HfO2:In (Pca2₁, 6.25% cation-site substitution, 1.56% of O sites vacant for charge balance), (111) film at 0% biaxial strain, one quasi-random Hf30In2O63 cell, uniform polarization reversal with the polar and spacer layers swapping roles / r2SCAN+rVV10 (remark: this method missed its lab check; another path to the same state is lower; real films switch at far lower fields) / theoretical intrinsic coercivity from the steepest slope of the polarization-reversal path, forward 16.0 MV/cm / intrinsic switching field from the maximum slope of the energy path, backward 14.9 MV/cm
HfO2:Ho (Pca2₁, 6.25% cation-site substitution, 1.56% of O sites vacant for charge balance), stress-free, one quasi-random Hf30Ho2O63 cell, uniform polarization reversal with oxygen crossing the cation planes, through Pbcm / r2SCAN+rVV10 (remark: this method missed its lab check; real films switch at far lower fields) / theoretical intrinsic coercivity from the steepest slope of the polarization-reversal path, forward 18.7 MV/cm / intrinsic switching field from the maximum slope of the energy path, backward 17.8 MV/cm
polar orthorhombic (Pca21) Hf0.5Zr0.5O2 with Ba on 6.25% of the cation sites and Nb on 12.5% of the cation sites, stress-free, one quasi-random Hf13Zr13Nb4Ba2O64 cell, uniform polarization reversal through the tetragonal structure / r²SCAN (remark: the same calculation in r2SCAN+rVV10 missed its lab check; real films switch at far lower fields) / theoretical intrinsic coercivity from the steepest slope of the polarization-reversal path, forward 10.0 MV/cm / intrinsic switching field from the maximum slope of the energy path, backward 11.5 MV/cm
polar orthorhombic (Pca21) Hf0.25Zr0.75O2 with Ca on 3.12% of the cation sites and compensating vacancies on 1.56% of the O sites, stress-free, one quasi-random Zr24Hf7CaO63 cell, uniform polarization reversal with oxygen crossing the cation planes, through Pbcm / LDA (remark: the same calculation in r2SCAN+rVV10 missed its lab check; real films switch at far lower fields) / theoretical intrinsic coercivity from the steepest slope of the polarization-reversal path, forward 16.1 MV/cm / intrinsic switching field from the maximum slope of the energy path, backward 16.2 MV/cm